Calculated properties

PBEsol run on Sc₂Al₅InO₁₂ in R3 finished: cell volume per atom = 9.6 Å3/atom
PBE run on Cd₆ZnHg₃Se₂Te₈ in C2 (remark: doubtful: it relaxed to a cell whose proportions differ from the given one's by over 8%) finished: cell volume per atom = 34.4 Å3/atom